Computed values

## orthorhombic Al₃InP₂As₂ in Cmm2
DFT (r2SCAN) results
remark: without LO-TO splitting
ω_max(Γ): 408 cm⁻¹

## VSn3 in I4/mmm
DFT (LDA) results
remark: doubtful: it includes the strain energy of another functional's geometry
formation enthalpy: 0.43 eV per atom